crystal & symmetry & case & method & remark & substitution energy E_sub [eV] \\
\hline
Cu4Sn3Bi & Pmm2 & cadmium at the bismuth position (Cd_Bi), 1 out of 4 & MACE-MPA-0 (machine-learned potential) & - & 0.05 \\
SiO2 & P6322 & Br substituting for O (site 1 of 2), 1 in 24 & HSE & - & 5.96 \\
NaMgSb & P4/nmm & Te substituting for Sb, 1 in 16 & r²SCAN & - & 0.17 \\
TaOCl2Br & C2/m & tellurium at the chlorine position (Te_Cl) (2-fold site), 1 out of 12 & MACE-MPA-0+D3(BJ) (machine-learned potential) & - & 2.55 \\
Ca3Mg4Ge4 & C2/m & aluminum at the germanium position (Al_Ge) (6-fold site), 1 out of 12 & r²SCAN & - & 1.32 \\
Pt3Al & I4/mcm & Ag substituting for Al, 1 in 8 & HSE & doubtful: it includes the strain energy of another functional's geometry & 3.93 \\
Sr2AlBiO6 & P21/c & Ge substituting for Al, 1 in 4 & WC & doubtful: it includes the strain energy of another functional's geometry & 3.07 \\
Cu2ZnSnSe4 & I-42m & iridium at the tin position (Ir_Sn), 1 out of 4 & HSE & doubtful: it includes the strain energy of another functional's geometry & 2.52 \\
ordered In0.6Ga0.4N & Imm2 & antimony at the nitrogen position (Sb_N) (site 3 of 3), 1 out of 15 & GGA-PBEsol & - & 3.40 \\
melilite-type Sr2MnGe2OS6 & - & chlorine at the oxygen position (Cl_O), 1 out of 4 & rMS-RPBEl & not the ground state; doubtful: it includes the strain energy of another functional's geometry & 3.42 \\
YSc4Pd5 & P4/mmm & Cu substituting for Pd (site 2 of 3), 1 in 20 & GGA-PBEsol & - & 1.20 \\
WAl5 & P6_322 & iridium at the tungsten position (Ir_W), 1 out of 8 & optB88-vdW & doubtful: it includes the strain energy of another functional's geometry & -0.75 \\
BaMnAl3 & Pm-3m & La substituting for Ba, 1 in 8 & DFT-LDA & doubtful: it includes the strain energy of another functional's geometry & -0.63 \\
Ru9Zn7Sb8 & Fm-3m & indium at the zinc position (In_Zn) (8-fold site), 1 out of 7 & OFR2 & doubtful: it includes the strain energy of another functional's geometry & 0.93 \\
Na3TeF & Pm-3m & sulfur at the tellurium position (S_Te), 1 out of 8 & HSE & doubtful: it includes the strain energy of another functional's geometry & 0.13 \\
Cs2PbZn2S4 & C2/m & tellurium at the sulfur position (Te_S) (3-fold site), 1 out of 12 & r2SCAN+rVV10 & doubtful: it includes the strain energy of another functional's geometry & 0.87 \\
Rb2ZrF6 & P-3m1 & sulfur at the fluorine position (S_F), 1 out of 18 & GGA-PBEsol & - & 5.59 \\
ordered Mg0.25Hg0.25Zn0.5Te & R3m & indium at the zinc position (In_Zn) (site 2 of 2), 1 out of 8 & PET-OMat-S (machine-learned potential) & - & 0.49 \\
La5Ag2Sn & I4/mcm & potassium at the lanthanum position (K_La) (12-fold site), 1 out of 20 & r²SCAN & - & 1.21 \\
CdZnSi2P4 & I-4 & Au substituting for Cd, 1 in 5 & GAM & - & 0.85 \\
CoPt2 & P-62m & nickel at the platinum position (Ni_Pt) (12-fold site), 1 out of 18 & GGA-PBEsol & - & -0.01 \\
Cu3AsS4 & I-42m & tellurium at the arsenic position (Te_As), 1 out of 5 & GGA-PBEsol & - & 1.02 \\
SnGa2O4 & Ama2 & chlorine at the oxygen position (Cl_O) (site 1 of 3), 1 out of 24 & DFT-LDA & doubtful: it includes the strain energy of another functional's geometry & 3.66 \\
Mg3Pb3P2TeO14 & P321 & Sb substituting for P, 1 in 4 & TM & doubtful: it includes the strain energy of another functional's geometry & 4.69 \\